| crystal | space group | system | functional | remark | result |
|---|---|---|---|---|---|
| Sr2GeO4 | I4/mmm, tetragonal | - | rigid-ion Morse (force field) | - | mean atomic volume 13.1 Å3/atom |
| InNb2 | I4/mmm, tetragonal | - | DFT-PBEsol | - | bulk elastic modulus 145 GPa |
| ordered In0.75Ga0.25Bi | P-4m2, tetragonal | - | HSEsol | - | DOS within ~0.2 eV of EF 0.030 states/eV per atom |
| VB2 | R-3m | on the lattice of WB2 | PET-OMAD-S (machine-learned potential) | without LO-TO splitting | highest-frequency Γ mode without LO–TO splitting 903 cm-1 |
| Mg2Cd3STe4 | R3m | - | PET-OMAD-S (machine-learned potential) | - | mean atomic volume 31.6 Å3/atom |
| Sn2CuIn | P4/mmm | - | PET-OMat-S (machine-learned potential) | - | elastic modulus C44 2.73 GPa; isotropic Poisson ratio (VRH) 0.434 |
| AlNiPtLa | R3m, rhombohedral | - | DFT-PBEsol | - | theoretical band gap 0.00 eV |
| V3Ti2S4Se6 | P3m1, trigonal | on the lattice of Ti2Sn3S4Se6 | rVV10 | - | lowest optical phonon frequency at Γ (imaginary shown as negative) -114.6 cm-1 |